{"compound": "LaPd4Ag2", "space_group": "I4/mmm", "system": "Cu_Ag defect, 1 of 8 replaced", "method": "HSE", "density of states within about 0.4 eV of the Fermi level [states/eV per atom]": 0.296}
{"compound": "NiHgF6", "space_group": "R-3", "system": "Ga_Hg defect, 1 of 4 replaced", "method": "HSE", "remark": "doubtful: it includes the strain energy of another functional's geometry", "substitution energy [eV]": -4.52}
{"compound": "MnFe2Co", "system": "slab model of the (11-20) surface, thickness ~7 Å, Pd replacing the outermost Mn atoms", "method": "GGA-PBEsol", "remark": "doubtful", "magnetic moment [μB per atom]": 1.04}
{"compound": "BaSiSe3 (0 0 1)", "space_group": "C2/m", "system": "10.7-Å-thick slab", "method": "rev-vdW-DF2", "electron affinity [eV]": 2.85}
{"compound": "IrCoNi4Al6", "space_group": "I4mm", "system": "neutral Co_Ni defect (site 1 of 4), 24 atoms per supercell", "method": "HISS", "density of states within about 0.4 eV of the Fermi level [states/eV per atom]": 0.213, "spin polarisation near the Fermi level [%]": 8.14, "net spin moment of the cell [μB]": 5.851, "largest spin moment on one atom [μB]": 1.488}
{"compound": "Ga3PAs2", "space_group": "C2221", "system": "(110) surface, 15.9 Å film", "method": "WC", "remark": "doubtful: it includes the strain energy of another functional's geometry", "surface energy [J/m²]": 1.03}
{"compound": "CaAlSi", "space_group": "I41md", "system": "(100) surface, 8.4 Å film", "method": "LDA", "work function [eV]": 3.85}
{"compound": "Pd2Al", "space_group": "Pnma", "system": "Au_Al defect, 1 of 8 replaced", "method": "LDA", "density of states within about 0.4 eV of the Fermi level [states/eV per atom]": 0.372}
{"compound": "Cd5ZnS4Se2", "space_group": "Cm", "system": "neutral Va_Cd defect (site 4 of 5), 24-atom cell, μ_i = μ_i(pure element)", "method": "HSE", "remark": "doubtful: it includes the strain energy of another functional's geometry", "formation energy [eV]": 4.72}
{"compound": "CaMg2S3", "space_group": "Immm", "system": "neutral Va_Mg defect, 30 atoms per supercell", "method": "r²SCAN", "remark": "doubtful: the moment doesn't fit the electron count, so bands are partly filled on this k-mesh", "theoretical widest gap near the Fermi level [eV]": 3.530, "theoretical gap between filled and empty levels [eV]": 0.000}
{"compound": "Mn2IrAl", "space_group": "F-43m", "method": "r²SCAN", "remark": "doubtful", "spin polarisation near the Fermi level [%]": 16.35}
{"compound": "MgIrZn2 (1 0 0)", "space_group": "I4/mmm", "system": "3.8-Å-thick slab", "method": "LDA", "remark": "doubtful: it includes the strain energy of another functional's geometry", "surface energy [J/m²]": 1.69}
{"compound": "Ti2CrRh (1 1 0)", "space_group": "P4/mmm", "system": "8.5-Å-thick slab", "method": "r2SCAN+rVV10", "theoretical band gap [eV]": 0.00}
{"compound": "Mg4Zn3HgF8", "space_group": "R-3m", "method": "GGA-PBEsol", "theoretical band gap [eV]": 0.00}
{"compound": "VSn2S5Se", "space_group": "Cm", "method": "rVV10", "volume [Å³ per atom]": 22.8}
{"compound": "Ba2RhPdGa (1 0 1)", "space_group": "P4/nmm", "system": "8.5-Å-thick slab", "method": "vdW-DF2", "work function [eV]": 2.24}
{"compound": "L12 TiAl3", "space_group": "Pm-3m", "system": "Bi substituting for Ti, 1 in 8", "method": "HSE", "substitution energy [eV]": 4.54}
{"compound": "Heusler TiCu2Al", "system": "Mg_Al defect, 1 of 8 replaced", "method": "r2SCAN+SOC", "density of states within about 0.4 eV of the Fermi level [states/eV per atom]": 0.396}
{"compound": "SrMgAl4", "space_group": "P6/mmm", "method": "r²SCAN", "formation energy [eV per atom]": -0.15}
{"compound": "MgPbSSe (11-20)", "space_group": "P-6m2", "system": "4.0-Å-thick slab", "method": "LDA", "electron affinity [eV]": 3.56}
{"compound": "Hg5Zn2Te7", "space_group": "F222", "system": "In substituting for Hg (site 1 of 3), 1 in 10", "method": "GAM", "remark": "doubtful", "substitution energy [eV]": -0.19}
{"compound": "Ti3In", "space_group": "I4/mmm", "system": "(100) surface, 8.0 Å film", "method": "LDA", "density of states within about 0.2 eV of the Fermi level [states/eV per atom]": 1.285}
{"compound": "Ba2CuTeO6", "space_group": "I4/mmm", "method": "r²SCAN", "largest spin moment on one atom [μB]": 0.697}
{"compound": "CsRbAuP (0 1 0)", "space_group": "Ama2", "system": "15.2-Å-thick slab", "method": "r²SCAN", "mean distance to the nearest neighbour [Å]": 2.885, "distance between the film's outermost nuclei [Å]": 16.24, "shortest distance between two atoms [Å]": 2.346}
{"compound": "Zr4PtCu", "space_group": "P4/mmm", "system": "Co_Pt defect, 1 of 4 replaced", "method": "r²SCAN", "substitution energy [eV]": 1.73}
{"compound": "NiSi (nickel monosilicide)", "system": "slab model of the (001) surface, thickness ~8 Å, Pt replacing the outermost Ni atoms", "method": "r²SCAN", "density of states within about 0.2 eV of the Fermi level [states/eV per atom]": 0.352}
{"compound": "PtPd4Bi (1 0 0)", "space_group": "C2/m", "system": "9.3-Å-thick slab", "method": "HSE", "density of states within about 0.2 eV of the Fermi level [states/eV per atom]": 0.431}
{"compound": "PdAu3Ag5Sn3", "space_group": "P3m1", "system": "In substituting for Pd, 1 in 4", "method": "HISS", "density of states within about 0.4 eV of the Fermi level [states/eV per atom]": 0.279}
{"compound": "Pd3InSn", "space_group": "C2/m", "system": "(100) surface, 4.9 Å film", "method": "r²SCAN", "mean distance to the nearest neighbour [Å]": 2.678, "distance between the film's outermost nuclei [Å]": 3.496, "shortest distance between two atoms [Å]": 2.658}
{"compound": "Ca2Pt2In", "space_group": "C2/c", "method": "HISS", "density of states within about 0.2 eV of the Fermi level [states/eV per atom]": 0.285}
{"compound": "M'-gadolinium tantalate", "system": "Nb_Ta defect, 1 of 4 replaced", "method": "HSE", "theoretical widest gap near the Fermi level [eV]": 5.247, "theoretical gap between filled and empty levels [eV]": 5.247, "net spin moment of the cell [μB]": 28, "largest spin moment on one atom [μB]": 6.937}
{"compound": "LiCa2TcH6", "space_group": "Fm-3m", "system": "Fe_Tc defect, 1 of 4 replaced", "method": "GGA-PBEsol", "net spin moment of the cell [μB]": 1, "largest spin moment on one atom [μB]": 0.640}